When NiSnGe [F-43m] is calculated with DFT (PBEsol), the density of states within about 0.2 eV of the Fermi energy is 0.381 states/eV per atom, the Fermi velocity averaged over the Fermi surface is 8.071 10⁵ m/s, the GH is 29.68 GPa, the Young's modulus (Voigt–Reuss–Hill average) is 81.54 GPa, the single-crystal elastic constant C11 is 161.5 GPa and the single-crystal elastic constant C12 is 80.39 GPa.

We ran LDA+SOC on NbRu4Mo [P-6m2] (keeping the NbW4Mo lattice) (remark: doubtful: the average over energy may be far from the value at the Fermi level itself, and can even change the other way) and found that its density of states within about 0.2 eV of the Fermi energy is 0.602 states/eV per atom.

We ran WC on MgHfIrZn [F-43m] (keeping the MgTiIrZn lattice) and found that its density of states within about 0.2 eV of the Fermi energy is 0.529 states/eV per atom and its Fermi velocity averaged over the Fermi surface is 4.890 10⁵ m/s.

When CsCd2 [Imma] is calculated with r²SCAN+SOC, the density of states within about 0.2 eV of the Fermi energy is 0.690 states/eV per atom.